When PbCdS2 (space group P-6m2) is calculated with PBEsol0, the theoretical VBM–CBM gap is 0.0 eV. We ran rev-vdW-DF2 on orthorhombic ordered TlCl0.5I0.5 (space group No. 38) (biaxially strained by -0.8% in the (001) plane) and found that its atomic volume is 35 Å³/atom. We ran GGA-PBE on orthorhombic erbium iron silicide (ErFe10Si2) (space group No. 71) and found that its atomic volume is 13 Å³/atom. We ran GGA-PBE on cubic cesium silver yttrium chloride (Cs2AgYCl6) (space group No. 225) and found that its atomic volume is 32 Å³/atom. When monoclinic intermetallic ZrRe2Mo (space group No. 10) (at 10 GPa) is calculated with DFT-LDA, the electronic DOS in a window of about ±0.2 eV centered on the Fermi energy is 0.645 states/eV per atom and the mean Fermi speed is 5.725 10⁵ m/s. We ran GGA-PBEsol on CSi2 (space group Cm) and found that its density ρ is 2.899 g cm⁻³, its average nearest-neighbour interatomic distance is 1.909 Å, its a-axis length is 14.71 Å, its lattice parameter b is 3.248 Å, its lattice constant c is 6.732 Å and its conventional unit-cell parameter β is 103.7 °. When Pb2TlNbO6 (space group Amm2) is calculated with r²SCAN, the theoretical Eg^dir is 2.192 eV. We ran RPBE on orthorhombic ordered Ga0.4Al0.6P (space group No. 44) (remark: doubtful: it includes the strain energy of another functional's geometry) and found that its formation enthalpy is -0.5 eV/atom. When CuPt-ordered InGaSb2 (space group R3m) (at 2 GPa) is calculated with GGA-PBEsol, the change in cell volume is -3.877 %. We ran GGA-PBEsol on monoclinic BiSbO4 (space group No. 14) (-4.5% biaxial strain parallel to (001), zero out-of-plane strain) and found that its hole eff. mass (directional harmonic avg.) is 1.359 m_e, its E_strain is 38.80 meV/atom and its half-trace of the in-plane stress tensor (compression negative) is -9.259 GPa. We ran PET-MAD-S 1.6 (machine-learned potential) on Sn2Ge2SeTe3 (space group Cm) and found that its G_VRH is 18.28 GPa and its isotropic Young's modulus in the Voigt–Reuss–Hill (VRH) scheme is 44.46 GPa. When monoclinic ordered Ta0.25Nb1.75CN (space group No. 5) is calculated with MACE-MPA-0 (machine-learned potential), the formation enthalpy is -0.6 eV/atom.